Mg₂Si₂As₃P (C2, monoclinic), Ni substituting for Si by r2SCAN, against HSE06's band edges → EC − ED 1.48 eV, acceptor ionisation energy (EA − EV) 0.70 eV, ionisation energy of the defect's deepest level with respect to the closer band edge 0.70 eV, defect PL peak position 0.96 eV, classical capture barrier 1.36 eV
NaB3 (P4/mbm), Ge on B's site by a hydrogen-like model (on r2SCAN's band mass) (remark: a hydrogen-like estimate) → EC − ED 0.09 eV, ionisation energy of the defect's deepest level with respect to the closer band edge 0.09 eV